DFT results

Q: What does r²SCAN give for an O vacancy with added NH near the interface of amorphous Al2O3 on bixbyite In2O3(001) (0.1 angstroms inside the Al2O3 (amorphous) from interface 1) (remark: one site in one model; the same calculation in HSE06 missed its lab check)?
A: The +1/0 thermodynamic transition level with respect to the VBM of bixbyite In2O3 is 0.62 eV.